Simulation summary

crystal, symmetry, case, theory, remark, CBM depth below vacuum [eV]
Sn₄TeS₇, P3m1, "two-dimensional (2D) nanosheet, 1-layer slab", r2SCAN meta-GGA, doubtful, 5.35
MgTl₂SiTe₄, I-42m, "(1 0 0) slab, slab thickness = 8.3 Å", DFT-LDA, -, 4.79
Rb₂TeBr₆, I4/m, "(1 0 1) slab, slab thickness = 6.2 Å", HSEsol, -, 3.59
Cs₂Al₂P₂S, C2/m, "(1 1 0) slab, slab thickness = 11.2 Å", TM, -, 1.22
SrRhO₆I, P312, "(11-20) slab, slab thickness = 10.4 Å", HISS+SOC, -, 4.23
MgZn₂S₂Te, Imm2, "(0 1 0) slab, slab thickness = 10.2 Å", r2SCAN meta-GGA, -, 3.58
KNa2P, Pmmn, "(010) surface, 12.8 Å film", DFT (PBEsol), -, 2.27
Gadox (Gd₂O₂S), -, "(11-20) slab, slab thickness = 7.6 Å", HSE03, -, 1.67
GeAs₂, -, "neutral germanium monovacancy (site 2 of 2) in a sheet, calculated in a cell of 48 atoms", DFT-LDA, -, 5.06
MgHgS₂, Cm, "(0 1 0) slab, slab thickness = 10.3 Å", DFT (PBEsol), -, 4.36
CsCaBr₃, Cmcm, "(1 0 0) slab, slab thickness = 8.6 Å", HISS, -, 2.06
CsPbAs, R3m, "(0 1 0) slab, slab thickness = 10.9 Å", r²SCAN+rVV10, -, 2.47